Computed values

When a neutral vacant Se site (next to 1 Fe and 3 Ir) in Ir4CuFeSe8 (F-43m) (relative to the pure elements, supercell of 28 atoms) is calculated with LDA (remark: not the ground state; doubtful: it includes the strain energy of another functional's geometry), the defect formation energy is 4.31 eV.
Measurements on BN (cubic, F-43m) find an electron affinity of -0.3 eV. When a sheet of BN (Fmm2) (5 layers) is calculated with rev-vdW-DF2, the electron affinity is 1.76 eV.